[ωB97X-D3(BJ)] the gas-phase oxidative addition Ni(CO)3 + CH3CH2I → Ni(C2H5)I(CO)3 (remark: the path may end in a higher isomer of the product): Hirshfeld charge on Ni in the product = 0.00 e